YHfN2 in I41/amd, O in dilute solid solution
functional: r²SCAN
solution energy of O on the N site: -5.22 eV
heat of solution of oxygen on the nitrogen sublattice at the solubility limit: 0.86 eV
ΔV per O-for-N substitution: -0.1 Å3

Ti2W3N5 in Ama2, O in dilute solid solution
functional: r²SCAN
solution energy of O on the N site: -1.31 eV
heat of solution of oxygen on the nitrogen sublattice at the solubility limit: 2.22 eV
ΔV per O-for-N substitution: 0.8 Å3

Y4HfN5 in R-3m, O in dilute solid solution
functional: r²SCAN
solution energy of O on the N site: -7.08 eV
heat of solution of oxygen on the nitrogen sublattice at the solubility limit: -0.49 eV
ΔV per O-for-N substitution: -2.3 Å3